First-principles data

When the N–P complex (NS–PS) in 2H-MoS2 (P63/mmc) (2H polytype, at the measured lattice, charge 0, C3v symmetry, local vibrational mode: the highest of 2, 2-fold degenerate) is calculated with DFT (r2SCAN) (remark: the structure may be metastable in r2SCAN), the KE(defect N)/KE(mode) is 0.90, the fraction of the mode's kinetic energy on a Mo atom 2.00 Å from the defect's N atom (largest fraction among 3 such atoms) is 0.03, the squared amplitude of the normalized mass-weighted eigenvector on a Mo atom 2.00 Å from the defect N, 2nd largest of 3 such values is 0.03 and the mode KE fraction on one Mo at 2.00 Å from defect N (3rd highest of 3 values) is 0.03. We ran DFT (r2SCAN) on the As–P complex (AsTe–PTe) in zinc-blende CdTe (F-43m) (charge +2, C1 symmetry, local vibrational mode: the 5th highest of 5 found about its light atoms, mostly of atoms other than the defect's P) (remark: the defect has a further local mode, which wasn't calculated; may lie within the host's longitudinal optical band) and found that its modal KE fraction (As neighbour, 2.33 Å from defect P) is 0.36, its squared amplitude of the normalized mass-weighted eigenvector on a nearby Te atom (larger value of 2 such atoms) is 0.21, its fractional contribution of a nearby tellurium atom to the kinetic energy of the mode (lesser of 2 such contributions) is 0.16, its squared amplitude of the normalized mass-weighted eigenvector on a nearby Cd atom (larger value of 2 such atoms) is 0.07 and its fractional contribution of a nearby cadmium atom to the kinetic energy of the mode (lesser of 2 such contributions) is 0.03. We ran DFT (r2SCAN) on the Fe–Be complex (Fe_Ga–Be_i) in wurtzite GaN (charge 0, Cs symmetry, local vibrational mode: the 3rd highest of 4 found about its light atoms, in a phonon gap) and found that its modal KE fraction (N neighbour, 1.62 Å from defect Be) is 0.23, its modal KE fraction (N neighbour, 1.60 Å from defect Be) is 0.23, its KE(defect Be)/KE(mode) is 0.20, its mode KE fraction on one Ga (2.61 Å from defect Be) is 0.04 and its tilt of the defect Be atom's oscillation direction away from the c-axis is 37 degrees. When the C–vacancy complex (CSi–VSi) in zinc-blende SiGe (F-43m) (an ordered alloy, charge +1, Cs symmetry, local vibrational mode: the 2nd highest of 3) is calculated with DFT (r2SCAN) (remark: the cell may be too small; may depend on the cell's size and k-points), the KE(defect C)/KE(mode) is 0.93, the higher of the kinetic energy distribution (KED) fractions for the 2 germanium atoms 2.11 Å from the defect's carbon is 0.02, the fraction of the mode's kinetic energy on a Ge atom 2.11 Å from the defect's C atom (smaller fraction of 2 such atoms) is 0.02 and the angular deviation from ⟨110⟩ of the motion of the carbon atom in the defect is 0 degrees. We ran DFT (r2SCAN) on B on Si's site next to Sc on Si's site in 4H-SiC (P63mc) (4H polytype, charge -1, Cs symmetry, local vibrational mode: the highest of 4, in a phonon gap) and found that its mode KE fraction on one C (1.69 Å from defect B) is 0.03. When Al on Mg's site next to B on Mg's site in MgO (Fm-3m) (charge +2, Cs symmetry, local vibrational mode: the highest of 4) is calculated with DFT (r2SCAN), the KE(defect B)/KE(mode) is 0.74, the kinetic energy distribution (KED) fraction for the more strongly contributing of 2 O atoms located 1.41 Å from the defect B is 0.12, the proportion of the vibrational mode's kinetic energy carried by an O neighbour 1.41 Å away from the B of the defect (lesser share of 2 such neighbours) is 0.11 and the angular deviation from ⟨110⟩ of the motion of the boron atom in the defect is 2 degrees. When the Ge–Si complex (GeIn–SiIn) in bixbyite In2O3 (Ia-3) (charge +2, C1 symmetry, local vibrational mode: the 2nd highest of 5 found about its light atoms, mainly a stretch of O-Si) is calculated with DFT (r2SCAN), the modal KE fraction (O neighbour, 1.69 Å from defect Si) is 0.58, the KE(defect Si)/KE(mode) is 0.32 and the angular deviation from ⟨111⟩ of the motion of the silicon atom in the defect is 20 degrees. When the C–vacancy complex (CAs–VAs) in zinc-blende GaAs (charge 0, C1 symmetry, local vibrational mode: the 3rd highest of 3, mainly a stretch of Ga-C) is calculated with DFT (r2SCAN), the KE(defect C)/KE(mode) is 0.93, the mode KE fraction on one Ga (2.08 Å from defect C) is 0.04 and the angular deviation from ⟨111⟩ of the motion of the carbon atom in the defect is 10 degrees.